Simulation summary

According to r2SCAN meta-GGA, an In atom (bonded to 6 O; 3.56 Å from the defect) at an O vacancy (charge +2; the missing O was bonded to 3 In; nearest metals In at 2.3 Å, In at 2.4 Å, In at 3.0 Å, Ga at 3.5 Å and In at 3.6 Å) in InGaZnO4 in a low-density amorphous state at 5.53 g/cm³ (remark: such values missed their lab check, which had only other elements; a learned potential made the glass; includes a lasting rearrangement of the glass) has a nuclear quadrupole interaction constant C_Q(¹¹⁵In) of -197 MHz and an EFG asymmetry parameter η of 0.58.